1. Al8 As3 Sb5 [No. 160], R3m-type order, 38% pairs of dissimilar atoms: MACE-MPA-0 (machine-learned potential) E_rel (reference: R3m ordering, 25% unlike pairs) -1.048 meV per atom
2. Mg2Hg2ZnTe5 [R3m], R3m order with 12% unlike pairs: r²SCANh (remark: doubtful: it includes the strain energy of another functional's geometry) E_rel (reference: R3m ordering, 25% unlike pairs) 2.022 meV per atom